ScRh2Si [I4/mmm] by r²SCAN → heat of formation -1.00 eV per atom
U3Pd20Si6 [Fm-3m] by r²SCAN → heat of formation -0.70 eV per atom
Sc2Zn2Al [P4/mbm] by r²SCAN → heat of formation -0.42 eV per atom
NaCeMoO4 [Imma] by r2SCAN+U → heat of formation -2.63 eV per atom